Computed values

According to rev-vdW-DF2//r²SCAN+rVV10, the reaction C2H5O* → C2H4O + H* at a full inhibitor layer of ethanol (bound by EtOH → C2H5O* + ½ H2; 4.2 per nm²) on bare Pt(111) (1.67 nm² cell) (remark: r2SCAN+rVV10 missed its lab check on layers' densities and losses; other bonds change too) has a ΔE‡ of 0.89 eV, an E_rxn, adsorbed final state of 0.78 eV, a ΔE_rxn to the separated products of 1.46 eV and a desorption energy of the gaseous by-product of 0.68 eV. According to DD-PBE0, the O-site F dopant in a-InGaZnO4 (at an O site originally bonded to Zn at 1.97 Å, Ga at 2.01 Å, In at 2.11 Å, In at 2.54 Å) (remark: a learned potential made the glass; not checked against measurements; one site in one model) has an O vacancy filling energy relative to ½F2 (q = 0 empty, q = +1 filled, EF at the CBM, negative if exothermic) of -4.18 eV and an O vacancy filling energy relative to ½F2 (q = +2 empty, q = +1 filled, EF at the CBM, negative if exothermic) of -5.40 eV. According to transition-state theory on rev-vdW-DF2//r²SCAN+rVV10, HfCl4 adsorbed on a full inhibitor layer of acetic acid (bound by AcOH + OH* → C2H3O2* + H2O; 3.8 per nm²) on Ru(0001) surface covered by disordered RuO2 with 3.8 OH/nm² (Ru native-oxide model) (1.57 nm² cell) (remark: not checked against measurements; its electronic state is in doubt; one patch of a glass that a learned potential made; with estimated vibrations) has a kB T² d ln k_des/dT for molecular desorption at 250 °C of 1.51 eV, a log10[k_des,mol (s⁻¹)] at 150 °C of 0.7, a log10[k_des,mol (s⁻¹)] at 250 °C of 4.2 and a log10[k_des,mol (s⁻¹)] at 350 °C of 6.5. According to rev-vdW-DF2, adsorbed cyclic C(CCH3)CCCHCH on the NiSi(111) surface exposing both Ni and Si has a q_ads (Bader) of -2.51 e, a ΔΦ_ads at an area of 1.16 nm² per adsorbate of -0.60 eV and an upper end of the adsorbate's harmonic vibrational spectrum of 3125 cm⁻¹. At the DFT (LDA) level, Hf0.5Zr0.5O2:Si (Pca2₁, Si on 6.25% of cation sites) ((111) film at -2% biaxial strain, one quasi-random Hf15Zr15Si2O64 cell) (remark: not checked against measurements; linear only in small fields) shows a direction-averaged clamped-strain static permittivity of 27.9, a static dielectric constant perpendicular to the film plane at constant strain of 30.8, a static dielectric tensor component ε11 at fixed strain, with 1 along the long axis a of 19.1, a κ along b (static, fixed strain) of 28.2 and an ε33^S (static, polar axis c) of 36.2. At the r²SCAN+rVV10 level, the polar Pca2₁ phase of ZrO2 with 3.12 cat.% Ca and compensating vacancies on 1.56% of O sites ((001) film at +1% biaxial strain, one quasi-random Zr31CaO63 cell, single domain, axis 1 the long one and 3 along the polarization as counted from fluorite) (remark: not checked against measurements) shows an e33 of -1.79 C/m2, an e31 of -1.93 C/m2, an e32 of -1.94 C/m2, an e15 of -0.34 C/m2 and an e24 of 0.62 C/m2. According to DFT-PBEsol, HfO2 with the tetragonal P42/nmc structure (clamped to the polar phase's (101) plane at 0% biaxial strain, in its own lowest orientation) (remark: the same calculation in r2SCAN+rVV10 missed its lab check) has an energy referenced to the polar Pca21 film of 76.8 meV per formula unit. According to ωB97M-V/SMD//B3LYP-D4, the aqueous cleavage of the Ge-Ge bond of Ge(GeH3)(OH)2-GeH3 (a cluster model of germanium) by water (helped by ethylenediamine) (3 further explicit waters, etchant at 1 mol/L, associative path) (remark: this method missed its lab check) has an electronic energy of the product complex relative to the isolated reactants of -48.1 kJ/mol. At the rev-vdW-DF2 level, the reaction Si(CH3)(OC(CF3)(CHC(CF3)(O)))* → hfac* + SiCH3* on Cu(111) (hfac: hexafluoroacetylacetonate) (remark: this method missed its lab check) shows an energy barrier for the surface reaction from the adsorbed initial state of 0.56 eV. According to PBE0-D4//rev-vdW-DF2, gaseous HfCl4 in the saturated vapor over solid HfCl4 (chain structure, space group P2/c, 2 formula units per primitive cell) (remark: the same calculation in rev-vdW-DF2 missed its lab check on differences between like compounds; melting and decomposition are ignored) has a molar fraction at a saturation vapour pressure of 1 Torr of 1. According to ωB97M-V/SMD//B3LYP-D4 with 12 explicit outer waters, the reaction [Ga(C2H8N2)(H2O)4]³⁺ + C2H8N2 ⇌ [Ga(C2H8N2)2(H2O)2]³⁺ + 2 H2O in aqueous solution (ligand, in any protonation state: ethylenediamine) (remark: this method missed its lab check; the method's mean absolute error on like measurements is 1.8 log units; a structure keeps a stray imaginary mode) has a log10 of the complex formation constant at 25 °C of 9.8 and a standard Gibbs free energy of reaction at 25 °C of -55.9 kJ/mol. At the DFT-r2SCAN level, an O atom (bonded to 1 Ga and 3 Zn at 1.84 to 2.30 Å) in gallium zinc oxide (amorphous, 1 Ga per 2 Zn) (defect-free, quenched sample 2) (remark: such values missed their lab check; a learned potential made the glass) shows a nuclear quadrupole coupling constant C_Q of ¹⁷O of -2.63 MHz and an EFG asymmetry parameter η of 0.61. At the scalar-relativistic r²SCAN level, an isolated pair of neutral Li atoms (lowest electronic state found, head-on collision, by centre-of-mass energy) (remark: not checked against measurements) shows an apsis of the collision at 1000 eV of 0.0860 Å. At the RPBE level, carbon incorporated on the silicon sublattice (C(Si)) in fluorite-type CoSi2 (remark: not checked against measurements) shows a lowest eigenvalue of the elastic dipole tensor (positive for lattice expansion) of -11.6 eV, a middle principal value of the elastic dipole tensor Pij (positive = expands the crystal) of -11.6 eV and a largest eigenvalue of the defect force-dipole tensor (positive when the defect expands the lattice) of 1.9 eV. According to DFT-HSE06, I on S's site in free-standing monolayer 2H-MoS2 (remark: a lower bound, as the guest's own compounds aren't counted; not checked against measurements) has a neutral defect formation energy under Mo-rich conditions, with μ_I referenced to solid I of 0.87 eV and a neutral defect formation energy under S-rich conditions, with μ_I referenced to solid I of 2.33 eV. According to detailed balance with unit sticking on rev-vdW-DF2, O2 adsorbed on W(110) (remark: this method missed its lab check on binding energies; some starts fell apart, so it may be short-lived) has a lg(k_des/s⁻¹) at T = 200 °C of -0.9, a lg(k_des/s⁻¹) at T = 300 °C of 2.0 and a lg(k_des/s⁻¹) at T = 400 °C of 4.0. At the r²SCAN+rVV10//rev-vdW-DF2 level, decomposition of adsorbed CCHC to adsorbed CHC and adsorbed atomic carbon on the Rh(111) surface (remark: not checked against measurements; the slab's lower magnetic state isn't used) shows a ΔE_rxn (species adsorbed separately) of -0.18 eV. According to PBEsol ΔSCF on r²SCAN+rVV10 geometries, a C atom (bonded to H and 2 C, and to Ru of the surface; one of 2 alike) of intact adsorbed CoCp2 on RuAl(110) (clean surface) (coverage 1.00 per nm²) (remark: not checked against measurements; partly dissociated, with a bond stretched by over 18%; at best metastable, as a reacted form is lower) has a carbon 1s core-electron binding energy shift (ΔCEBE) from C bonded to 4 H in gaseous CH4, after addition of the work function of the surface without adsorbate of -1.96 eV. According to PBE0-D3(BJ)//ωB97X-D3(BJ), the gas-phase dissociative ionization e⁻ + Si(NH2)(NMe2) → Si(NH2)⁺ + NMe2 + 2 e⁻ (remark: not checked against measurements) has a thermochemical threshold Eth(0 K) of 10.55 eV. According to r²SCAN-D4//ωB97X-D3(BJ), the gas-phase dissociative electron attachment e⁻ + CoMe(CO)4 → CoMe(CO)3⁻ + CO (remark: not checked against measurements; the double hybrid and the other functionals disagree) has a thermochemical threshold Eth(0 K) of -0.27 eV. According to PBE0-D3(BJ), gaseous ZrI2 (remark: a ground state's spin is unsure) has an open-shell broken-symmetry singlet energy relative to the triplet of 16.4 kJ/mol. At the DFT-r2SCAN level, interstitial H next to interstitial H in Si2N2O (Cmc21) (charge 0) shows a Bader charge on a single Si atom at 3.1 Å from the defect centre of 3.13 e, an average Bader charge of 2 Si atoms 3.2 Å from the defect center of 3.13 e, an average Bader charge of 2 N atoms 4.6 Å from the defect center of -2.31 e and a Bader charge on a single N atom at 4.7 Å from the defect centre of -2.31 e. According to HSE06 on r²SCAN+rVV10 geometries, an isolated slab with 6 metal-atom layers built from bulk antipolar Pbca Hf0.5Zr0.5O2 in the (100) orientation (indexed on a 10.0 × 5.2 × 5.1 Å cell, Hf and Zr in alternate planes, with 4 H2O taken up on each face per 27 Å² cell) (remark: not checked against measurements) has a formation energy relative to monoclinic P21/c bulk and gas-phase H2O at 0 K of -122.8 meV per cation and an E(parent bulk) − E(monoclinic P21/c bulk) of 55.4 meV per cation. At the rev-vdW-DF2 level, AlH(EtCp) adsorbed on Al/Ir-terminated IrAl(110) shows an adsorbate Al–H bond length of 1.60 Å.